Simulation summary

When interstitial H (charge +1; 5.1 Å into the Al0.25Ga0.75N from the interface at the N face (000-1) of Al0.25Ga0.75N; nearest its centre are H at 0.0 Å, N at 1.0 Å and Al at 2.0 Å) in a stack of Al0.25Ga0.75N capped with Si3N4 on its polar surfaces is calculated with PBEsol on HSE06 geometries (remark: atoms' shifts narrowly missed their lab check; one small model of the interface), the initial-state Al 2p binding-energy shift caused by the defect (one atom 3.4 Å from the defect's centre) is 0.32 eV. We ran PBEsol on r²SCAN geometries on Al on N's site (2.1 Å into the amorphous Al2O3 from the electrode's outer plane; nearest its centre are Al at 0.0 Å, O at 1.9 Å and O at 1.9 Å) in a stack of metal-insulator-metal stack (amorphous Al2O3, TiN(001) electrodes, O excess of 5.2 atoms/nm²) (remark: atoms' shifts narrowly missed their lab check; one small model of the interface; the stack has a lower, rebuilt form; includes a wider rearrangement of the stack; atoms move off their sites) and found that its initial-state Al 2p binding-energy shift caused by the defect (one atom 2.8 Å from the defect's centre, the 3rd highest in value of 3 sorts there) is 0.34 eV, its initial-state Al 2p binding-energy shift caused by the defect (one atom 2.8 Å from the defect's centre, the 2nd highest in value of 3 sorts there) is 0.53 eV, its initial-state Al 2p binding-energy shift caused by the defect (one atom 2.8 Å from the defect's centre, the highest in value of 3 sorts there) is 1.10 eV, its initial-state Al 2p binding-energy shift caused by the defect (one atom 3.0 Å from the defect's centre) is 0.05 eV, its initial-state O 1s binding-energy shift caused by the defect (one atom 3.1 Å from the defect's centre) is 0.30 eV and its initial-state Ti 2p binding-energy shift caused by the defect (one atom 3.1 Å from the defect's centre) is -0.12 eV.